When the magnesium mercury sulfide MgHgS2 [Cm] is calculated with GLLB-SC, the effective mass of electrons is 0.21 m₀.

When BaSrMgTeO6 [Cm] is calculated with DFT-HSE06 (remark: doubtful), the effective mass of electrons is 0.36 m₀.

We ran DFT-r2SCAN on BaSrCaWO6 [I-4] and found that its effective mass of electrons is 1.01 m₀.

When the scandium aluminum nitride Sc4AlN5 [Immm] is calculated with DFT-r2SCAN (remark: doubtful), the effective mass of electrons is 0.29 m₀.

When SrGe2Se3 [P-3m1] is calculated with SCAN, the effective mass of electrons is 0.20 m₀.

We ran vdW-DF3-opt2 on BaSrAg2S2Se [Cm] and found that its effective mass of electrons is 0.24 m₀.

We ran optB88-vdW on SrLiBi [P63/mmc] and found that its effective mass of electrons is 0.31 m₀.

When Rb2MgICl3 [Immm] is calculated with DFT (LDA), the effective mass of electrons is 0.36 m₀.

We ran HLE17 on K2Au2Se3S [Amm2] (remark: doubtful) and found that its effective mass of electrons is 0.87 m₀.

We ran DFT-r2SCAN on the gallium aluminum antimonide GaAl4Sb5 [I-4m2] and found that its effective mass of electrons is 0.17 m₀.

When In2Ga2AlP5 [Imm2] is calculated with DFT-r2SCAN (remark: doubtful), the effective mass of electrons is 0.39 m₀.

When BeCdGeO4 [I-4] is calculated with DFT-r2SCAN, the effective mass of electrons is 0.34 m₀.

We ran DFT-PBEsol on Cd2Mg4S5Se [R3m] and found that its effective mass of electrons is 0.21 m₀.

We ran r2SCAN+D3(BJ) on H5NI2 [Imm2] and found that its effective mass of electrons is 0.35 m₀.

We ran rVV10 on CaBi2O6 [P-31m] and found that its effective mass of electrons is 0.33 m₀.

When ZnGeTe2 [P3m1] is calculated with vdW-DF3-opt1 (remark: doubtful), the effective mass of electrons is 0.20 m₀.

When Ca2PCl [R-3m] is calculated with DFT-PBEsol, the effective mass of electrons is 0.45 m₀.

When the lithium scandium rhodium arsenide LiScRhAs [F-43m] is calculated with MS2, the effective mass of electrons is 0.80 m₀.

When the indium aluminum gallium telluride In2AlGaTe4 [Cm] is calculated with DFT-r2SCAN, the effective mass of electrons is 0.39 m₀.

When CsRb2PF6 [R3] is calculated with DFT-PBEsol (remark: doubtful: two programs disagree under PBEsol), the effective mass of electrons is 1.75 m₀.

We ran r2SCAN+D3(BJ) on HfPt2S2Se4 [C2/m] (remark: doubtful) and found that its effective mass of electrons is 0.74 m₀.

We ran DFT-r2SCAN on SrVP2O8 [C2/m] (remark: doubtful) and found that its effective mass of electrons is 3.42 m₀.

When AlB4N3P2 [Imm2] is calculated with DFT-PBEsol, the effective mass of electrons is 0.36 m₀.

We ran SOGGA on CaZrTi2O7 [C2] and found that its effective mass of electrons is 2.47 m₀.